Calculated properties

ThSe2Cl2 (C2/m) was studied in r2SCAN+D3(BJ), where its theoretical minimum direct band gap equals 1.445 eV.